- δ1-molybdenum mononitride: r²SCAN D_calc 9.02 g/cc, formation energy ΔEcp relative to the most competing phases 137 meV/atom, density of states at the Fermi level 0.53 per eV per atom; vs experiment: MoN (hexagonal): density = 9.2 g/cm³ (298 K)
- Ge2Ir [Fm-3m]: G₀W₀@r²SCAN excited-electron lifetime at 2 eV from one-shot GW 12.9 fs, electron λ_inel (2 eV, G₀W₀) 10.6 nm, electron λ_inel (5 eV, G₀W₀) 1.9 nm, inelastic lifetime τ of 2 eV holes in the G0W0 approximation 7.4 fs, hole λ_inel (2 eV, G₀W₀) 3.1 nm